Simulation summary

- Zr4AgCu [C2/m], (100) surface, 11.4 Å film: SevenNet-0 (machine-learned potential) surface energy σ 1.80 J m⁻²
- SnSiO4 [Cmmm], (010) surface, 6.4 Å film: r2SCAN meta-GGA surface energy σ 1.23 J m⁻²
- magnesium metal [Fm-3m, #225], (3 1 1) slab, 5.4 Å thick layer: PBEsol+D3(BJ) (remark: doubtful: it includes the strain energy of another functional's geometry) surface energy σ 1.03 J m⁻² [lab value: Mg (P63/mmc): mean surface energy 0.79 J/m²]
- Ag-Cu-Sn compound AgCu2Sn [P21/m, #11], (0 1 0) slab, 8.9 Å thick layer: WC (remark: doubtful: it includes the strain energy of another functional's geometry) surface energy σ 0.97 J m⁻²
- Ga2InSbAs2 [P3m1, #156], (11-20) slab, 8.6 Å thick layer: GGA-PBE surface energy σ 0.42 J m⁻²
- Al3PAs2 [I-4m2, #119], (1 0 0) slab, 7.9 Å thick layer: SevenNet-0 (machine-learned potential) surface energy σ 0.65 J m⁻²
- MgZnO2 [R-3m], (10-10) surface, 5.3 Å film: GGA-PBE surface energy σ 1.36 J m⁻²
- rock-salt rubidium fluoride [Fm-3m, #225], (0 0 1) slab, 11.5 Å thick layer: r2SCAN meta-GGA surface energy σ 0.19 J m⁻²
- Ru2PAs [Pmn21], (010) surface, 11.2 Å film: GGA-PBEsol surface energy σ 2.11 J m⁻²
- K-Au compound K2Au3 [Immm, #71], (1 0 0) slab, 7.3 Å thick layer: PET-OMAD-S (machine-learned potential) surface energy σ 0.46 J m⁻²
- Heusler Co2FeGe [Fm-3m], (110) surface, 8.0 Å film: revPBE (remark: doubtful: it includes the strain energy of another functional's geometry) surface energy σ 1.35 J m⁻²
- thallium indium sulfide-III, (11-20) slab, 3.8 Å thick layer: PET-OMAD-S (machine-learned potential) surface energy σ 0.22 J m⁻²
- Fe-Co-Ni compound Fe2CoNi [Cmcm, #63], (0 0 1) slab, 6.2 Å thick layer: EAM (force field) surface energy σ 1.67 J m⁻²
- copper zirconium tungsten oxide (Cu2ZrWO6) [R-3, #148], (11-20) slab, 10.4 Å thick layer: GGA-PBEsol surface energy σ 0.88 J m⁻²
- SrKCO3F [P-6m2, #187], (11-20) slab, 5.2 Å thick layer: GGA-PBEsol surface energy σ 0.45 J m⁻²
- Mn-Fe-Ni compound MnFeNi2 [Pmmm, #47], (1 1 0) slab, 4.2 Å thick layer: MEAM (force field) surface energy σ 1.86 J m⁻²